Computed values

formula & symmetry & theory & remark & result \\
\hline
InGa2P2Sb & Cm & GGA-PBEsol & without LO-TO splitting & highest zone-center phonon 358 cm⁻¹ \\
Heusler MnCo2Si & - & HSE & - & lowest optical phonon at the zone centre (negative if imaginary) 277.7 cm⁻¹ \\